r2SCAN+rVV10 predicts that a single Ni adatom at an A step (with a square microfacet) of Au(111) (remark: this method missed its lab check on barriers) has an energy barrier for adatom hops across the upper terrace of 0.155 eV, an activation energy for adatom hopping along the foot of the step of 0.619 eV, a step-edge crossing barrier for a downward hop, referenced to the adatom at the upper edge of 0.397 eV, an additional step-edge barrier for hopping down, taken as descent saddle energy minus terrace saddle energy of 0.194 eV, an activation energy for step descent via the exchange mechanism, starting at the upper edge of 0.065 eV and an additional step-edge barrier for exchange descent, taken as descent saddle energy minus terrace saddle energy of -0.138 eV. RPBE gives a single Nb adatom at an A step (with a square microfacet) of Al(111) (remark: the same calculation in r2SCAN+rVV10 missed its lab check on barriers; the adatom is metastable, as it's lower once it enters or rearranges the surface; functionals disagree on its spin) an energy barrier for adatom hops across the upper terrace of 0.123 eV, an activation energy for adatom hopping along the foot of the step of 0.392 eV, a step-edge crossing barrier for a downward hop, referenced to the adatom at the upper edge of 1.274 eV, an additional step-edge barrier for hopping down, taken as descent saddle energy minus terrace saddle energy of 0.901 eV, an activation energy for step descent via the exchange mechanism, starting at the upper edge of 0.047 eV and an additional step-edge barrier for exchange descent, taken as descent saddle energy minus terrace saddle energy of -0.327 eV. r2SCAN+rVV10 predicts that a single Mg adatom at a close-packed step on the Ag(100) surface (remark: this method missed its lab check on barriers) has an energy barrier for adatom hops across the upper terrace of 0.367 eV, an activation energy for adatom hopping along the foot of the step of 0.258 eV, a step-edge crossing barrier for a downward hop, referenced to the adatom at the upper edge of 0.541 eV, an additional step-edge barrier for hopping down, taken as descent saddle energy minus terrace saddle energy of 0.294 eV, an activation energy for step descent via the exchange mechanism, starting at the upper edge of 0.392 eV and an additional step-edge barrier for exchange descent, taken as descent saddle energy minus terrace saddle energy of 0.145 eV. RPBE gives a single Ta adatom at a close-packed step of Ni(100) (remark: the same calculation in r2SCAN+rVV10 missed its lab check on barriers; the adatom is metastable, as it's lower once it enters or rearranges the surface) an energy barrier for adatom hops across the upper terrace of 1.082 eV, an activation energy for adatom hopping along the foot of the step of 0.505 eV, a step-edge crossing barrier for a downward hop, referenced to the adatom at the upper edge of 1.918 eV, an additional step-edge barrier for hopping down, taken as descent saddle energy minus terrace saddle energy of 1.034 eV, an activation energy for step descent via the exchange mechanism, starting at the upper edge of 0.423 eV and an additional step-edge barrier for exchange descent, taken as descent saddle energy minus terrace saddle energy of -0.461 eV. PBEsol predicts that Cr/Pd(111) (single adatom, B step, triangular microfacet) (remark: the same calculation in r2SCAN+rVV10 missed its lab check on barriers; the adatom is metastable, as it's lower once it enters or rearranges the surface) has an energy barrier for adatom hops across the upper terrace of 0.080 eV, an activation energy for adatom hopping along the foot of the step of 0.359 eV, a step-edge crossing barrier for a downward hop, referenced to the adatom at the upper edge of 0.705 eV, an additional step-edge barrier for hopping down, taken as descent saddle energy minus terrace saddle energy of 0.657 eV, an activation energy for step descent via the exchange mechanism, starting at the upper edge of 0.136 eV and an additional step-edge barrier for exchange descent, taken as descent saddle energy minus terrace saddle energy of 0.088 eV. r2SCAN+rVV10 predicts that Cu/Re(0001) (single adatom, B step, triangular microfacet) (remark: this method missed its lab check on barriers) has an energy barrier for adatom hops across the upper terrace of 0.162 eV, an activation energy for adatom hopping along the foot of the step of 0.439 eV, a step-edge crossing barrier for a downward hop, referenced to the adatom at the upper edge of 0.335 eV and an additional step-edge barrier for hopping down, taken as descent saddle energy minus terrace saddle energy of 0.257 eV. PBEsol gives a single Fe adatom at a close-packed step on the W(110) surface (remark: the same calculation in r2SCAN+rVV10 missed its lab check on barriers) an energy barrier for adatom hops across the upper terrace of 0.615 eV, an activation energy for adatom hopping along the foot of the step of 0.566 eV, a step-edge crossing barrier for a downward hop, referenced to the adatom at the upper edge of 1.130 eV, an additional step-edge barrier for hopping down, taken as descent saddle energy minus terrace saddle energy of 0.810 eV, an activation energy for step descent via the exchange mechanism, starting at the upper edge of 1.322 eV and an additional step-edge barrier for exchange descent, taken as descent saddle energy minus terrace saddle energy of 1.003 eV. r2SCAN+rVV10 predicts that a single Ni adatom at an A step (with a square microfacet) of Cu(111) (remark: this method missed its lab check on barriers) has an energy barrier for adatom hops across the upper terrace of 0.062 eV, an activation energy for adatom hopping along the foot of the step of 0.417 eV, a step-edge crossing barrier for a downward hop, referenced to the adatom at the upper edge of 0.639 eV, an additional step-edge barrier for hopping down, taken as descent saddle energy minus terrace saddle energy of 0.582 eV, an activation energy for step descent via the exchange mechanism, starting at the upper edge of 0.353 eV and an additional step-edge barrier for exchange descent, taken as descent saddle energy minus terrace saddle energy of 0.295 eV. RPBE gives a single Fe adatom at an A step (with a square microfacet) of Pt(111) (remark: the same calculation in r2SCAN+rVV10 missed its lab check on barriers) an energy barrier for adatom hops across the upper terrace of 0.189 eV, an activation energy for adatom hopping along the foot of the step of 0.748 eV, a step-edge crossing barrier for a downward hop, referenced to the adatom at the upper edge of 0.491 eV, an additional step-edge barrier for hopping down, taken as descent saddle energy minus terrace saddle energy of 0.211 eV, an activation energy for step descent via the exchange mechanism, starting at the upper edge of 0.288 eV and an additional step-edge barrier for exchange descent, taken as descent saddle energy minus terrace saddle energy of 0.008 eV. PBEsol gives Hf/Ti(0001) (single adatom, B step, triangular microfacet) (remark: the same calculation in r2SCAN+rVV10 missed its lab check on barriers; the adatom is metastable, as it's lower once it enters or rearranges the surface) an energy barrier for adatom hops across the upper terrace of 0.010 eV, an activation energy for adatom hopping along the foot of the step of 0.349 eV, a step-edge crossing barrier for a downward hop, referenced to the adatom at the upper edge of 1.532 eV, an additional step-edge barrier for hopping down, taken as descent saddle energy minus terrace saddle energy of 1.507 eV, an activation energy for step descent via the exchange mechanism, starting at the upper edge of 0.296 eV and an additional step-edge barrier for exchange descent, taken as descent saddle energy minus terrace saddle energy of 0.271 eV. PBEsol predicts that a single Cu adatom at an A step (with a square microfacet) of Os(0001) (remark: the same calculation in r2SCAN+rVV10 missed its lab check on barriers) has an energy barrier for adatom hops across the upper terrace of 0.164 eV, an activation energy for adatom hopping along the foot of the step of 0.682 eV, a step-edge crossing barrier for a downward hop, referenced to the adatom at the upper edge of 0.290 eV and an additional step-edge barrier for hopping down, taken as descent saddle energy minus terrace saddle energy of 0.087 eV. RPBE gives a single Sb adatom at an A step (with a square microfacet) of Rh(111) (remark: the same calculation in r2SCAN+rVV10 missed its lab check on barriers) an energy barrier for adatom hops across the upper terrace of 0.207 eV, an activation energy for adatom hopping along the foot of the step of 0.511 eV, a step-edge crossing barrier for a downward hop, referenced to the adatom at the upper edge of 0.496 eV, an additional step-edge barrier for hopping down, taken as descent saddle energy minus terrace saddle energy of 0.381 eV, an activation energy for step descent via the exchange mechanism, starting at the upper edge of 0.577 eV and an additional step-edge barrier for exchange descent, taken as descent saddle energy minus terrace saddle energy of 0.462 eV. r2SCAN+rVV10 predicts that Cu/Mg(0001) (single adatom, B step, triangular microfacet) (remark: this method missed its lab check on barriers; the adatom is metastable, as it's lower once it enters or rearranges the surface) has an energy barrier for adatom hops across the upper terrace of 0.028 eV, an activation energy for adatom hopping along the foot of the step of 0.255 eV, a step-edge crossing barrier for a downward hop, referenced to the adatom at the upper edge of 0.403 eV, an additional step-edge barrier for hopping down, taken as descent saddle energy minus terrace saddle energy of 0.269 eV, an activation energy for step descent via the exchange mechanism, starting at the upper edge of 0.003 eV and an additional step-edge barrier for exchange descent, taken as descent saddle energy minus terrace saddle energy of -0.131 eV. PBEsol predicts that a single Co adatom at a close-packed step on the Nb(110) surface (remark: the same calculation in r2SCAN+rVV10 missed its lab check on barriers; functionals disagree on its spin) has an energy barrier for adatom hops across the upper terrace of 0.413 eV, an activation energy for adatom hopping along the foot of the step of 0.429 eV, a step-edge crossing barrier for a downward hop, referenced to the adatom at the upper edge of 1.258 eV, an additional step-edge barrier for hopping down, taken as descent saddle energy minus terrace saddle energy of 0.864 eV, an activation energy for step descent via the exchange mechanism, starting at the upper edge of 0.308 eV and an additional step-edge barrier for exchange descent, taken as descent saddle energy minus terrace saddle energy of -0.085 eV. RPBE predicts that a single Co adatom at a close-packed step on the Mo(110) surface (remark: the same calculation in r2SCAN+rVV10 missed its lab check on barriers; functionals disagree on its spin) has an energy barrier for adatom hops across the upper terrace of 0.465 eV, an activation energy for adatom hopping along the foot of the step of 0.481 eV, a step-edge crossing barrier for a downward hop, referenced to the adatom at the upper edge of 0.857 eV, an additional step-edge barrier for hopping down, taken as descent saddle energy minus terrace saddle energy of 0.614 eV, an activation energy for step descent via the exchange mechanism, starting at the upper edge of 0.895 eV and an additional step-edge barrier for exchange descent, taken as descent saddle energy minus terrace saddle energy of 0.652 eV. RPBE gives a single Pt adatom at a close-packed step on the Ir(100) surface (remark: the same calculation in r2SCAN+rVV10 missed its lab check on barriers) an energy barrier for adatom hops across the upper terrace of 0.892 eV, an activation energy for adatom hopping along the foot of the step of 0.675 eV, a step-edge crossing barrier for a downward hop, referenced to the adatom at the upper edge of 1.030 eV, an additional step-edge barrier for hopping down, taken as descent saddle energy minus terrace saddle energy of 0.064 eV, an activation energy for step descent via the exchange mechanism, starting at the upper edge of 1.562 eV and an additional step-edge barrier for exchange descent, taken as descent saddle energy minus terrace saddle energy of 0.595 eV.